Calculated properties

At the r²SCAN+rVV10 level, the 10-cation-layer free-standing (110) slab of NaCl-type GaN (Fm-3m) (2×2 slab model with a 50 Å² cross section, 5 H$_2$O added to each of its two faces) (remark: not checked against measurements) shows a ⟨M–O⟩ bond length of 2-coordinated surface O atoms of 1.82 Å, an average Bader charge on surface O atoms bonded to 2 cations of -1.29 e, a ⟨M–O⟩ bond length of 3-coordinated surface O atoms of 1.95 Å, an average Bader charge on surface O atoms bonded to 3 cations of -1.31 e, a ⟨M–O⟩ bond length of 4-coordinated surface O atoms of 2.03 Å and an average Bader charge on surface O atoms bonded to 4 cations of -1.33 e. At the PBEsol level, the band of the rock of NH2 bonded to Hf (one mode per cell) at the reacting site before the step N-H* + N-Hf(NH2)3* → (N)2Hf(NH2)2* + NH3 (earlier: HfCl4 binds at N-H and loses Cl as HCl, then NH3 replaces the grafted group's Cl with NH2, releasing HCl (three times)) on β-Si$_3$N$_4$(0001) (NH$_2$: 6.0 nm⁻², NH: 6.0 nm⁻²) (slab model with a cell area of 1.5 nm²) (remark: not checked against measurements; less sure, as it couples to atoms that were held) shows an integrated IR absorption intensity per cell, polarised along the surface normal of 12 km/mol. At the rev-vdW-DF2 on r²SCAN+rVV10 geometries level, the reaction La-O + NH3 → La-NH2 + H-O of one molecule with one La-O bond in amorphous La2Hf2O7 (at the bond with the lowest transition state found) (remark: barely checked against measurements; a learned potential made the glass; probably about 0.2 eV too low, to judge by coupled cluster on molecules; the search is unsure in glasses with a metal) shows an activation energy relative to the molecule's lowest-energy state next to the bond of 0.18 eV. At the PBEsol level, the band of the scissor of NH2 bonded to Mo (one mode per cell) at the reacting site after the step O-MoOCl3* + NH3 → O-MoOCl2(NH2)* + HCl (earlier: MoOCl4 binds at O-H and loses Cl as HCl) on low-cristobalite SiO$_2$(101) (single-silanol coverage: 4.9 nm⁻²) (slab model with a cell area of 1.6 nm²) (remark: not checked against measurements; the product may have lower forms) shows an integrated IR absorption intensity per cell, polarised along the surface normal of 0.3 km/mol. At the harmonic transition-state theory on optB88-vdW//rev-vdW-DF2 level, CCHC(CC)CC* → CCHCCC* + C2* on Al/Ru-terminated RuAl(110) (remark: the same calculation in rev-vdW-DF2 missed its lab check on barriers) shows a log10(k$_f$/s⁻¹) at 200 °C of 1.6, a log10(k$_f$/s⁻¹) at 300 °C of 3.7, a log10(k$_f$/s⁻¹) at 400 °C of 5.2 and a log10 of the backward rate constant in site⁻¹ s⁻¹ at 300 °C and unit coverages of 4.3. According to HSE06 on r²SCAN geometries, an O atom (bonded to 2 In and 1 Ga; 3.26 Å from the defect) at interstitial H (charge +1; as a hydroxyl; nearest metals Ga at 2.4 Å, Ga at 2.4 Å, Ga at 2.8 Å, Zn at 3.0 Å and Ga at 3.1 Å) in non-crystalline In–Ga–Zn oxide with [In]:[Ga]:[Zn] = 1:4:1 (remark: such values missed their lab check; a learned potential made the glass) has an electric quadrupole coupling constant C_Q of the O-17 nucleus of 6.81 MHz. According to r²SCAN+rVV10, the etch step *InF3 + *O + HF(g) + HF(g) → *InF3-F + *O-H + HF(g) (HF splitting its H-F bond over InF3 and O, with a second HF as the proton's relay) on fluorinated bixbyite-phase In$_2$O$_3$(111), surface F density 10.1 nm⁻² (at a site with one In that starts bonded to O at 2.09, O at 2.17, O at 2.29, F at 2.11, F at 2.16 and F at 2.24 Å, 1.78 nm² cell) (remark: a surface atom is also pulled from its site; one edge is a state of the slab's back; the surface has many forms, and lower ones may exist) has a position of the slab's highest occupied electronic level after the step and loss of any gaseous product (vacuum level set to zero) of -7.59 eV and an E$_{LUMO}$ − E$_{vac}$ of the slab (after the step, any gaseous product desorbed) of -6.04 eV. At the HSE06 ΔSCF on r²SCAN+rVV10 geometries level, a Cl atom (in ClH2OSi; bonded to Si; accepting an H bond from O) of the adsorbed product of the step O-SiHCl2* + H2O → O-SiHCl(OH)* + HCl (earlier: SiHCl3 binds at O-H and loses Cl as HCl) on amorphous InGaZnO4 with 6.9 OH per nm² (coverage 0.86 per nm²) (remark: its lab check passed, but had no case like this; one small patch, and a learned potential made the glass; the surface is metastable, as it has a lower form; the product may have lower forms) shows a Cl 2p3/2 core-level binding energy (CLBE, from the surface's pre-adsorption vacuum level, aligned to one measured peak) of 204.45 eV. At the rev-vdW-DF2 level, the reaction RhCl(CO)$_2$* → RhCl(CO)* + CO* on Al/Rh-terminated RhAl(110) precovered with 4.0 C$_2$H$_5$ per nm² (periodic surface cell of 1.01 square nanometres) (remark: this method missed its lab check on clean surfaces' barriers) shows a barrier height from the adsorbed reactant to the transition state of 0.23 eV, a TS energy vs. gas-phase reactant of -2.81 eV and a change in transition-state energy from the clean surface, with both energies relative to the gas of 0.34 eV. At the r²SCAN level, the substitutional-interstitial W-H pair (W on the Ru site) in ruthenium (space group P6$_3$/mmc) (96-site supercell, pair separation 2.00 Å, 4 common host neighbors, H coordinated by 5 Ru) shows a d$_{min}$(H-Ru) of 1.89 Å. At the DD-RSH-CAM level, Ge-site Pd in α-quartz germanium dioxide (space group P3$_1$21) shows a ZPL energy for hole capture by the -1 charge state of 4.24 eV, a Franck-Condon shift d$_{FC}$ for capture of a hole by a center of charge -1 of 1.11 eV, an average phonon energy for hole capture in charge state -1 of 69 meV, a classical activation barrier to radiationless hole capture at a centre of charge -1 of 2.22 eV, a PL peak position for radiative hole capture by the -1 charge state of 3.13 eV and an emission linewidth at 300 K for hole capture by the -1 charge state of 0.70 eV. At the r²SCAN molecular dynamics level, the recoil ejection of Cl from the surface of initially bare monoclinic HfO2(-111), then modified (added HCl: 0.8 per nm²) (kick along the outward normal to the Cl atom, which has 3 Cl-Hf bonds to the surface and is outermost, 1.31 nm² cell at 0 K) (remark: not checked against measurements) shows an estimated outward kinetic energy E$_k$ retained by the chlorine atom after ejection by a recoil of 6.535 eV of 0.47 eV and an estimated outward kinetic energy E$_k$ retained by the chlorine atom after ejection by a recoil of 8.003 eV of 1.91 eV.